Simulation summary

BiLi3S4 (#121)
functional: HSE06
directionally averaged hole effective mass (harmonic mean): 0.669 m0
Voigt–Reuss–Hill shear modulus: 13.71 GPa
Young's modulus E in the Hill approximation: 35.65 GPa
c11: 39.26 GPa
c12: 23.79 GPa
c13: 25.07 GPa

Ba3B2Sn3O12 (#189), lattice parameters set to Ba3B2Ti3O12 values
functional: r2SCAN
calculated min. direct gap: 4.278 eV

Pd2Au3NiCr2 (#69)
functional: PBEsol
density of states N(E) averaged over approximately EF ± 0.4 eV: 0.859 states/eV per atom
electron spin polarization in an energy window around EF: 80.42 %
Voigt–Reuss–Hill shear modulus: 69.11 GPa
Young's modulus E in the Hill approximation: 183.5 GPa
ω_max(Γ) of the simulation cell: 233.0 cm^-1
largest local magnetic moment (spin contribution): 3.334 μB

Hf3Sr2S8 (#12), pressurized to 6 GPa
functional: PET-MAD-S 1.6 (machine-learned potential)
average volume per atom: 23.2 Å3/atom

Cs2NaAsBr2Cl4 (I4/mmm)
functional: PBEsol
ΔHf: -1.49 eV/atom

Mo3NbZr2 (#166)
functional: PET-OMAD-S (machine-learned potential)
bulk modulus B0: 165 GPa

Be2Zn (Fd-3m)
functional: LDA
ΔHf: 0.05 eV/atom

AlCoRu (#63)
functional: MACE-MPA-0 (machine-learned potential)
remark: without LO-TO splitting
highest-frequency Γ mode without LO–TO splitting: 360 cm^-1